We ran HSE06 hybrid DFT on an O vacancy near the interface of SiO2 on Si3N4 (model 2) (1.3 Å into the amorphous SiO2 from interface 1, at a site bonded to 2 Si) (remark: one site in one model; shallow levels aren't counted; includes a wider rearrangement of the stack) and found that its stable charge state at the VBM of amorphous Si₃N₄ is 0.00 e and its stable charge state with the Fermi level at the conduction band minimum of a-Si₃N₄ is -2 e.